Simulation summary

formula  system  method  remark  result
amorphous In-Ga oxide (In:Ga = 2:1)  In atom (neighbours O at 2.14, 2.14, 2.15, 2.17, 2.21 and 2.44 Å; nearest metal Ga at 3.18 Å; 2.62 Å from the defect) at interstitial H (charge +1; as a hydroxyl; nearest metals In at 2.5 Å, In at 2.6 Å, In at 2.8 Å, Ga at 2.8 Å and In at 3.1 Å)  LAK ΔSCF on r²SCAN geometries  not checked against measurements; a learned potential made the glass; without the cell's charged background, about 0.2 eV higher per unit of positive charge  ΔBE(In 3d) relative to the In mean in the defect-free film 0.01 eV
monoclinic hafnia  Nb_Hf–La_Hf center, charge +1, spin 1/2, about C1 symmetry, nucleus: La with 7 O at 2.30 to 2.42 Å, part of the defect, 4.38 Å from the atom with the most spin  r²SCAN on HSE06 geometries  the isotropic part lacks core polarization  isotropic HFCC for lanthanum-139 135 MHz; anisotropic HF constant b of ¹³⁹La (defined by A∥ = a + 2b) 42.6 MHz
breakdown of CHCHO already adsorbed on iridium (100) into HCO* and CH*  -  rev-vdW-DF2  this method missed its lab check  activation energy from the adsorbed reactant 1.00 eV
bare wurtzite ZnO(10-10) surface  surface O atom (bonded to 3 Zn, and to Sn of the adsorbate; 0.2 Å above the adsorbate-free surface's top heavy atom) beside the adsorbed product of the step Sn(NMe2)4 → Sn(NMe2)3* + NMe2*, adsorption density 0.75 nm⁻²  PBEsol ΔSCF on r²SCAN+rVV10 geometries  its lab check passed, but had no case like this; the product may have lower forms  O 1s BE (vs. E_vac of the adsorbate-free surface, one-point calibration to experiment) 535.75 eV; O 1s relative binding energy (substrate line set to zero) 0.14 eV